PBEsol + defect scattering theory run on platinum monosilicide (Pnma), W at the Pt position (remark: not checked against measurements; the crystal distorts easily, so it may depend on the cell) finished: residual resistivity in the dilute limit (averaged over directions) = 37.4 μΩ cm per at.%, residual resistivity in the dilute limit (along a) = 30.3 μΩ cm per at.%, residual resistivity in the dilute limit (along b) = 42.2 μΩ cm per at.%, residual resistivity in the dilute limit (along c) = 39.7 μΩ cm per at.%
DFT (r2SCAN) run on c-elemental silicon, C interstitial, minimum-energy configuration at every charge state finished: relaxation volume (charge 0) = 7.9 Å³, slope of the formation energy with tensile biaxial strain in the (001) plane (charge 0, minimum over orientations) = -150 meV/%, slope of the formation energy with tensile biaxial strain in the (001) plane (charge 0, maximum over orientations) = 119 meV/%, slope of the formation energy with tensile strain under uniaxial stress along [110] (charge 0, minimum over orientations) = -70 meV/%, slope of the formation energy with tensile strain under uniaxial stress along [110] (charge 0, maximum over orientations) = 105 meV/%
transition-state theory on ωB97M-V//r²SCAN+rVV10 run on hydroxylated rutile SnO2 (110) surface with terminal and bridging OH densities of 4.7 and 4.7 nm⁻² respectively, reaction OH* + CF3COOH → O2CCF3* + H2O (surface group's replacement), in-plane supercell area 1.29 nm² (remark: not checked against measurements; sensitive to the slab's thickness) finished: log10 of the rate constant of crossing the barrier in s⁻¹ (from the adsorbed state, 300 °C) = 4.0, log10 of the rate constant of crossing the barrier in s⁻¹ (from the adsorbed state, 400 °C) = 5.2
DFT (r2SCAN) run on InGaZnO4 in the amorphous state, O atom (bonded to 1 In, 1 Ga and 2 Zn; 3.08 Å from the defect) at an O vacancy (charge 0; the missing O was bonded to 2 In, 1 Ga and 1 Zn; nearest metals In at 1.8 Å, Zn at 1.9 Å, Ga at 2.2 Å, In at 2.7 Å and Zn at 3.2 Å) (remark: not checked against measurements; a learned potential made the glass; with the core hole its sign may differ) finished: initial-state O 1s binding-energy shift (relative to its element's mean in the defect-free film) = 0.06 eV, initial-state O 1s binding-energy shift (relative to the same atom without the defect) = 0.05 eV
HISS run on oxygen vacancy (V_O) close to the interface between amorphous HfO2 and amorphous InGaZnO4, 6.7 Å into the amorphous InGaZnO4 from interface 2, total charge 0, reaction: the O vacancy + H2 → 2 H on its cations (remark: one path at one site in one model; may include a change elsewhere in the stack; the reactants have a lower arrangement; the products have a lower arrangement; not checked against measurements) finished: reaction energy (final less initial state) = -0.41 eV
DD-r²SCAN run on m-hafnium dioxide, H interstitial neighboring Al at the Hf position, total magnetic moment 1 μB for q = +1 and 0 μB for q = 0 (remark: the same atoms are lower as another defect; such values missed their lab check) finished: effective phonon energy (charge +1, along the +1/0 configuration coordinate) = 28 meV, relaxation energy (charge 0, from the geometry of charge +1) = 1.34 eV, Huang Rhys factor (charge 0, from the geometry of charge +1) = 37, effective phonon energy (charge 0, along the +1/0 configuration coordinate) = 32 meV, emission width at 0 K (electron capture at charge +1) = 0.56 eV
ωB97M-V//ωB97X-D3(BJ) run on dissociation of BH2I⁻ into BHI⁻ and H in the gas phase (remark: not checked against measurements) finished: dissociation energy at 0 K = 3.74 eV
HSE06-D3(BJ)//r²SCAN+rVV10 run on amorphous Al2O3 with 7.2×10¹⁴ OH/cm², reaction MoCl5 → MoCl4* + Cl* at a full inhibitor layer of HCOOH (bound by HCOOH + OH* → CHO2* + H2O; 4.5 per nm²), less one molecule per cell,, in-plane cell area 1.11 nm² (remark: not checked against measurements; one patch of a glass that a learned potential made; the slab has a lower form) finished: reaction energy (from the separated reactants to the adsorbed products) = 0.25 eV